Computed values

Q: What does HSE06 give for the silicon–scandium complex ($\mathrm{Si_{Hf}}$–$\mathrm{Sc_{Hf}}$) in o-HfO$_{2}$ (space group Pca2$_{1}$, no. 29) (charge 0, spin 1/2, about C1 symmetry, nucleus: Hf with 7 O at 2.01 to 2.65 Å, 2.65 Å from the atom with the most spin, mean of 2 alike) (remark: a lower, rearranged state exists; the electron may be partly the host's own)?
A: The Voronoi spin population of the atom is -0.002 electrons and the d contribution to the site's PAW-sphere spin magnetisation is -0.002 electrons.

Q: What does r²SCAN on HSE06 geometries give for Al on Si's site next to Ge on Si's site in 4H-SiC (space group P63mc) (4H polytype, charge 0, spin 1/2, on the hexagonal site of Si and the hexagonal site of Si, about C1 symmetry, nucleus: C with 3 Si at 1.88 Å and 1 Ge at 1.98 Å, 6.3 Å from the atom with the most spin) (remark: probably depends on the cell's size)?
A: The Voronoi spin population of the atom is 0.065 electrons.